DFT results

We ran vdW-DF-cx on C₂SiTa (P6₃mc, hexagonal) and found that its mean density of states in a window of roughly ±0.2 eV centred on E_F is 0.335 states/eV per atom.